{"formula": "CdHg3Se4", "sg": "P-43m", "case": "-1% biaxial strain in the (001) plane", "xc": "PET-MAD-S 1.6 (machine-learned potential)", "energy relative to the unstrained cell [meV/atom]": 0.578, "mean in-plane stress, positive in tension [GPa]": -0.326}